Calculated properties

crystal & symmetry & method & calculated band gap with spin-orbit coupling [eV] \\
\hline
MoNbPtRh & Pmmm & r²SCAN & 0.00 \\
CoSn$_{3}$Y & Cmmm & r²SCAN & 0.00 \\
GaMgSn & I4mm & r²SCAN & 0.00 \\
CuMg$_{6}$Pt$_{5}$ & P2/m & r²SCAN & 0.00 \\